{"compound": "bare TiN(100) surface relative to an amorphous Si3N4 surface with NH2 and NH densities of 4.3 and 4.3 nm⁻²", "system": "initial uptake of tricarbonyl(trimethylenemethane)ruthenium after the inhibitor bis(dimethylamino)dimethylsilane (100 Pa; a full layer wherever it stays), at 10 Pa precursor", "method": "transition-state theory on r2SCAN+rVV10 (no better than guessing on published processes)", "remark": "this method missed its lab check on sticking probabilities; first steps on ideal surfaces, not a film's selectivity; one patch of a glass that a learned potential made; the limits are for a further step that takes 1 s or no time; the slab has a lower form; this approach missed its lab check on selectivity; uptake on TiN(100) may be too low", "lower limit of lg(r_TiN(100)/r_Si3N4) at 150 °C": -11.1, "lower limit of lg(r_TiN(100)/r_Si3N4) at 250 °C": -11.1, "lower limit of lg(r_TiN(100)/r_Si3N4) at 350 °C": 2.3, "upper bound of the log10 uptake-rate ratio of TiN(100) to Si3N4 at 150 °C": 5.9, "upper bound of the log10 uptake-rate ratio of TiN(100) to Si3N4 at 250 °C": 6.6, "upper bound of the log10 uptake-rate ratio of TiN(100) to Si3N4 at 350 °C": 12.1}